DFT results

DFT-r2SCAN predicts that MnGaSn (P4/nmm) has an elongation of the crystal's equilibrium form of 1, a flatness of the crystal's equilibrium form of 1.08, a relative area of the most exposed facet family in the Wulff construction of 50 %, a Wulff-averaged surface energy of 0.85 J/m2, a nanoparticle formation energy (size 5 nm) of 0.048 eV/atom and a Wulff shape sphericity Ψ of 0.93.